First-principles data

Q: What does PBE give for TiWRu2 in P4/mmm (remark: doubtful: it includes the strain energy of another functional's geometry)?
A: The ΔE_f is -0.24 eV atom⁻¹.

Task: estimate the rSCAN result for W2TiVS8 in Pmm2 (remark: doubtful: it includes the strain energy of another functional's geometry).
Answer: ΔE_f -0.98 eV atom⁻¹